| compound | system | method | remark | distance from Ti to its nearest bonded Si neighbour [angstrom] | maximum Ti–Si bond length [angstrom] | Ti–N bond length to the adsorbate [angstrom] |
|---|---|---|---|---|---|---|
| bare C54-TiSi2(001) | surface Ti atom (bonded to 8 Si, and to N of the adsorbate; 0.2 Å above the adsorbate-free surface's top heavy atom) beside intact adsorbed Zr(NMe2)4, coverage 0.64 per nm² | r²SCAN+rVV10 | the thin slab distorts; the surface is metastable, as it has a lower form; a bond of the surface opens | 2.62 | 2.87 | 2.22 |